DFT results

With r2SCAN+rVV10, we obtain for yttrium oxybromide (space group R-3m, No. 166) (on the lattice of YOCl) a theoretical smallest direct gap of 4.715 eV.
With WC, we obtain for RuWO5 (space group Amm2, No. 38) (+1.5% biaxial strain in the (100) plane) a theoretical band gap of 0.00 eV.
With DFT-HSE06, we obtain for ZnPbSn4N2 (space group P-6m2) a density of states within about 0.2 eV of the Fermi level of 0.265 states/eV per atom.
With DFT-r2SCAN, we obtain for Zr8W (space group I4/mmm, No. 139) (-1% biaxial strain in the (001) plane) a volume of 22.1 Å³/atom.
Calculations on CSe2 (space group P-3m1) with rVV10 yield a density of states within about 0.2 eV of the Fermi level of 0.696 states/eV per atom, a mean Fermi velocity of 5.157 10⁵ m/s and an energy relative to the Pnma structure of 725.9 meV/atom.
With r2SCAN+D3(BJ), we obtain for NbMo2S3Se3 (space group P3m1, No. 156) (-1% uniaxial strain along [1-100]) a volume of 19.4 Å³/atom.
With DFT-PBEsol, we obtain for MgTa2Pt4Zn (space group R-3m) (remark: without LO-TO splitting) a top optical phonon of 337 cm-1.
With PBEsol+DMFT, we obtain for TaNbPt (space group P4/nmm) a theoretical band gap of 0.00 eV.
With MACE-MPA-0 (machine-learned potential), we obtain for lead metastannate (space group R-3, No. 148) (remark: doubtful: it relaxed to a cell whose proportions differ from the given one's by over 8%) a bulk modulus of 29 GPa.
With HSE06+D3(BJ), we obtain for C10F8N2 (space group P2_1/c, No. 14) (remark: doubtful) a hole mass (harmonic mean over directions) of 2.601 m_e.
With DFT-HSE06, we obtain for Zn7S5SeTe (space group R3m, No. 160) (+1.5% uniaxial strain along [0001]) a lattice constant a of 3.922 Å, a lattice constant c of 68.72 Å, a density of 4.487 g/cm³, a mean distance to the nearest neighbour of 2.390 Å, a shortest distance from S to its first shell of neighbours of 2.349 Å and a longest distance from S to its first shell of neighbours of 2.390 Å.
With B3LYP, we obtain for Na2AgTlF6 (space group R3, No. 146) a theoretical band gap of 3.15 eV.
With PET-MAD-S 1.6 (machine-learned potential), we obtain for V2PdHgS4 (space group P312) a volume of 17.0 Å³/atom.
Calculations on FeSnPb (space group Ima2, No. 46) (spins alternating (100) planes) with DFT-r2SCAN yield a volume of 21.4 Å³/atom.
Calculations on Cd3SbBr3 (space group Pm-3m, No. 221) (-1.2% biaxial strain in the (111) plane) with DFT-r2SCAN yield a volume of 28.2 Å³/atom.
Calculations on HfMnRhGe (space group F-43m, No. 216) with revPBE0 yield a theoretical smallest direct gap of 2.170 eV.